Q: What does r2SCAN+rVV10 give for KCaBeCl5 (space group C2/c)?
A: The field gradient Vzz (K) is 2.31 ×10²¹ V/m², the field gradient's asymmetry (K) is 0.87, the quadrupole coupling size (K) is 3.37 MHz, the highest NQR line (K) is 1.89 MHz, the field gradient Vzz (Ca) is -3.54 ×10²¹ V/m² and the field gradient's asymmetry (Ca) is 0.35.

Task: estimate the r²SCAN result for SrBi2HfO6 (space group R3).
Answer: field gradient Vzz (Sr) 7.36 ×10²¹ V/m², field gradient's asymmetry (Sr) 0.00, quadrupole coupling size (Sr) 54.3 MHz, highest NQR line (Sr) 9.04 MHz, field gradient Vzz (Hf) 12.0 ×10²¹ V/m² and field gradient's asymmetry (Hf) 0.00

Q: What does r²SCAN give for Ca3CuAg (space group P21/m)?
A: The field gradient Vzz (Cu) is -2.89 ×10²¹ V/m², the field gradient's asymmetry (Cu) is 0.81, the quadrupole coupling size (Cu) is 15.3 MHz, the highest NQR line (Cu) is 8.48 MHz, the field gradient Vzz (Ag) is -3.42 ×10²¹ V/m² and the field gradient's asymmetry (Ag) is 0.35.

Task: estimate the r²SCAN result for Sr2O(CN2) (space group R-3m).
Answer: field gradient Vzz (Sr) 3.06 ×10²¹ V/m², field gradient's asymmetry (Sr) 0.00, quadrupole coupling size (Sr) 22.6 MHz, highest NQR line (Sr) 3.76 MHz, field gradient Vzz (C) -4.14 ×10²¹ V/m² and field gradient's asymmetry (C) 0.00

Q: What does r²SCAN give for ZnGaON (space group Pmc21)?
A: The field gradient Vzz (N) is -2.33 ×10²¹ V/m², the field gradient's asymmetry (N) is 0.44, the quadrupole coupling size (N) is 1.15 MHz and the highest NQR line (N) is 0.989 MHz.

Q: What does r2SCAN+rVV10 give for RbGe2SbCl8 (space group P-1)?
A: The field gradient Vzz (Rb) is -3.60 ×10²¹ V/m², the field gradient's asymmetry (Rb) is 0.34, the quadrupole coupling size (Rb) is 11.6 MHz, the highest NQR line (Rb) is 5.92 MHz, the field gradient Vzz (Ge) is -15.3 ×10²¹ V/m² and the field gradient's asymmetry (Ge) is 0.15.

Q: What does r²SCAN give for Ta7In (space group Cmmm)?
A: The field gradient Vzz (In) is -4.76 ×10²¹ V/m², the field gradient's asymmetry (In) is 0.84, the quadrupole coupling size (In) is 88.9 MHz and the highest NQR line (In) is 13.9 MHz.

Task: estimate the r²SCAN result for La5Au2Si2 (space group Cmce).
Answer: field gradient Vzz (Si) 2.98 ×10²¹ V/m² and field gradient's asymmetry (Si) 0.25